compound; space group; method; result
HgGe(PO4)2; C2/m; DFT-r2SCAN; "electric field gradient V_zz at Hg -52.4 ×10²¹ V/m²; Hg-site field-gradient asymmetry parameter 0.31; modulus of the mercury nuclear quadrupole coupling e²Qq/h 491 MHz; max. NQR freq. (Hg) 249 MHz"
Mg2PtAu; P4/mmm; DFT-r2SCAN; "electric field gradient V_zz at Pt -12.7 ×10²¹ V/m²; Pt-site field-gradient asymmetry parameter 0.00"
Rh4Ir2Pd; R-3m; DFT-r2SCAN; "electric field gradient V_zz at Ir 3.93 ×10²¹ V/m²; Ir-site field-gradient asymmetry parameter 0.00; modulus of the iridium nuclear quadrupole coupling e²Qq/h 77.6 MHz; max. NQR freq. (Ir) 38.8 MHz"
PtHg; P4/mmm; DFT-r2SCAN; "electric field gradient V_zz at Pt 11.8 ×10²¹ V/m²; Pt-site field-gradient asymmetry parameter 0.00; electric field gradient V_zz at Hg -12.3 ×10²¹ V/m²; Hg-site field-gradient asymmetry parameter 0.00; modulus of the mercury nuclear quadrupole coupling e²Qq/h 115 MHz; max. NQR freq. (Hg) 57.5 MHz"
RbTl2HgBr5; I4/mcm; r2SCAN+rVV10; "electric field gradient V_zz at Rb -0.078 ×10²¹ V/m²; modulus of the rubidium nuclear quadrupole coupling e²Qq/h 0.252 MHz; max. NQR freq. (Rb) 0.126 MHz; Tl-site field-gradient asymmetry parameter 0.47"
Ca8Pt2Ag; Cm; DFT-r2SCAN; "electric field gradient V_zz at Pt -11.1 ×10²¹ V/m²; Pt-site field-gradient asymmetry parameter 0.08"
SrGaOsO5; C2/c; DFT-r2SCAN; "electric field gradient V_zz at Os -12.0 ×10²¹ V/m²; Os-site field-gradient asymmetry parameter 0.39; modulus of the osmium nuclear quadrupole coupling e²Qq/h 249 MHz; max. NQR freq. (Os) 128 MHz"
IrBi2; Pnnm; r2SCAN+rVV10; "electric field gradient V_zz at Ir 17.8 ×10²¹ V/m²; Ir-site field-gradient asymmetry parameter 0.37; modulus of the iridium nuclear quadrupole coupling e²Qq/h 351 MHz; max. NQR freq. (Ir) 180 MHz"
Sr2AuP2; C2/m; r2SCAN+rVV10; "electric field gradient V_zz at Au 51.3 ×10²¹ V/m²; Au-site field-gradient asymmetry parameter 0.14; modulus of the gold nuclear quadrupole coupling e²Qq/h 679 MHz; max. NQR freq. (Au) 340 MHz"
BaAuGe; P6_3/mmc; DFT-r2SCAN; "electric field gradient V_zz at Au 30.7 ×10²¹ V/m²; Au-site field-gradient asymmetry parameter 0.00"
Sc3IrIn3Sn2; P-62m; DFT-r2SCAN; "electric field gradient V_zz at Ir 4.52 ×10²¹ V/m²; Ir-site field-gradient asymmetry parameter 0.00"
BaAgAuGeS4; C2; r2SCAN+rVV10; "electric field gradient V_zz at Au -41.4 ×10²¹ V/m²; Au-site field-gradient asymmetry parameter 0.13; modulus of the gold nuclear quadrupole coupling e²Qq/h 547 MHz; max. NQR freq. (Au) 274 MHz"
HgGeS; Pmmn; r2SCAN+rVV10; "electric field gradient V_zz at Hg -2.00 ×10²¹ V/m²; Hg-site field-gradient asymmetry parameter 0.48; modulus of the mercury nuclear quadrupole coupling e²Qq/h 18.7 MHz; max. NQR freq. (Hg) 9.72 MHz"
Ni2PtZn; P4/mmm; DFT-r2SCAN; "electric field gradient V_zz at Pt -12.0 ×10²¹ V/m²; Pt-site field-gradient asymmetry parameter 0.00"
Ca2RhIrGe2; Ibam; DFT-r2SCAN; "electric field gradient V_zz at Ir 5.82 ×10²¹ V/m²; Ir-site field-gradient asymmetry parameter 0.39; modulus of the iridium nuclear quadrupole coupling e²Qq/h 115 MHz; max. NQR freq. (Ir) 58.9 MHz"
LaPtIn2; Cmcm; DFT-r2SCAN; "electric field gradient V_zz at Pt 13.5 ×10²¹ V/m²; Pt-site field-gradient asymmetry parameter 0.58"